compound; system; theory; pull-back force on CuCl at 186.65 fs [eV/Å]
Cl/Cu(100) at a coverage of 1.0 atoms/nm²; recoil ejection of CuCl from the surface, recoil of 5.193 eV along the outward normal given to the entire CuCl group with the ligands it shares with neighbours, 8 Cu–Cu and 3 Cl–Cu surface bonds, Cu 1.67 Å beneath the top atom, cell area 1.01 nm², 0 K, one trajectory; r²SCAN molecular dynamics; 0.55